Formula & Case & Theory & Remark & ⁶⁷Zn isotropic hyperfine interaction A$_{iso}$ [MHz] & ⁶⁷Zn anisotropic hyperfine constant b (A∥ = a + 2b) [MHz] \\
\hline
B4 ZnO & N–N complex ($\mathrm{N_{O}}$–$\mathrm{N_{O}}$), charge +1, spin 1/2, about C1 symmetry, nucleus: Zn with 3 O at 1.91 to 1.93 Å and 1 N at 2.10 Å, 2.1 Å from the atom with the most spin & HSE06 & this charge is never the stable one; the isotropic part lacks core polarization & 18.7 & 3.03 \\